When hexagonal Ba₂LaAu₆ [#191] is calculated with DFT-r2SCAN, the ΔEf is -0.8 eV atom⁻¹.
We ran r²SCAN+rVV10 on trigonal Ba₆N₃HBr₂ [#164] and found that its ΔEf is -1.2 eV atom⁻¹.
We ran DFT-r2SCAN on tetragonal Ta₃W₂Fe [#123] and found that its ΔEf is -0.1 eV atom⁻¹.
We ran DFT-r2SCAN on LiPuN2 [I41/amd] and found that its ΔEf is -1.1 eV atom⁻¹.
When rhombohedral CeU₄O₁₀ [#166] is calculated with r²SCAN+U, the ΔEf is -3.7 eV atom⁻¹.
When Ta4Rh [I4/m] is calculated with DFT-r2SCAN, the ΔEf is -0.2 eV atom⁻¹.
When tetragonal La₆SnBi [#123] is calculated with DFT-r2SCAN, the ΔEf is -0.6 eV atom⁻¹.
We ran r²SCAN+rVV10 on rhombohedral Sr₄AuBi₂ [#166] and found that its ΔEf is -0.9 eV atom⁻¹.
When tetragonal Tl₉AmSe₆ [#87] is calculated with r²SCAN+rVV10, the ΔEf is -0.6 eV atom⁻¹.
When monoclinic La₄CoZn₂ [#11] is calculated with DFT-r2SCAN, the ΔEf is -0.2 eV atom⁻¹.
We ran DFT-r2SCAN on MnRuAs2 [Pmn21] and found that its ΔEf is -0.4 eV atom⁻¹.
When RhGa2Sn [Cmcm] is calculated with DFT-r2SCAN, the ΔEf is -0.3 eV atom⁻¹.
We ran DFT-r2SCAN on monoclinic Ni₃PdPt [#12] and found that its ΔEf is 0.0 eV atom⁻¹.
We ran r²SCAN+rVV10 on monoclinic Rb₃YAc₂S₆ [#12] and found that its ΔEf is -2.2 eV atom⁻¹.
When triclinic MgPd₇Cu₄ [#2] is calculated with DFT-r2SCAN, the ΔEf is -0.2 eV atom⁻¹.
When orthorhombic ZnGa₅ [#65] is calculated with DFT-r2SCAN, the ΔEf is 0.1 eV atom⁻¹.
We ran r²SCAN+rVV10 on triclinic C₁₆H₁₂ClFO₂S [#2] and found that its ΔEf is -0.2 eV atom⁻¹.
When orthorhombic La₂PdPtGe₄ [#38] is calculated with DFT-r2SCAN, the ΔEf is -0.9 eV atom⁻¹.
We ran DFT-r2SCAN on hexagonal LaCd₃P₃ [#194] and found that its ΔEf is -0.7 eV atom⁻¹.
We ran DFT-r2SCAN on Yb6Mn23 [Fm-3m] and found that its ΔEf is -0.1 eV atom⁻¹.
We ran DFT-r2SCAN on cubic CuTeSe [#198] and found that its ΔEf is -0.1 eV atom⁻¹.
We ran r²SCAN+rVV10 on rhombohedral CsRb₂Ag₃P₂ [#166] and found that its ΔEf is -0.4 eV atom⁻¹.
When monoclinic La₂Ag₇Al₃ [#10] is calculated with DFT-r2SCAN, the ΔEf is -0.3 eV atom⁻¹.
We ran r²SCAN+U on rhombohedral Co₃B₇O₁₃Cl boracite and found that its ΔEf is -2.3 eV atom⁻¹.
We ran DFT-r2SCAN on hexagonal Ta₂V₃Ge [#194] and found that its ΔEf is -0.3 eV atom⁻¹.
We ran DFT-r2SCAN on orthorhombic K₃Au₅Pb [#74] and found that its ΔEf is -0.4 eV atom⁻¹.
We ran r²SCAN+rVV10 on monoclinic Cs₂Cu₂AuBr₆ [#12] and found that its ΔEf is -0.9 eV atom⁻¹.
When tetragonal La₂RuPt₃P₄ [#115] is calculated with DFT-r2SCAN, the ΔEf is -1.1 eV atom⁻¹.
We ran DFT-r2SCAN on tetragonal URh₂Si₂ [#139] and found that its ΔEf is -1.0 eV atom⁻¹.
When CuMg14FeO16 [Pmmm] is calculated with r²SCAN+U, the ΔEf is -2.8 eV atom⁻¹.
When Mg7Ga5 [C2/m] is calculated with DFT-r2SCAN, the ΔEf is -0.1 eV atom⁻¹.
We ran DFT-r2SCAN on monoclinic LaAg₂IrO₆ [#14] and found that its ΔEf is -1.2 eV atom⁻¹.